{"compound": "La8Cu7O19", "space_group": "C2/c, no. 15", "method": "r²SCAN+U", "energy above hull [meV/atom]": 27, "density [g/cm³]": 6.95}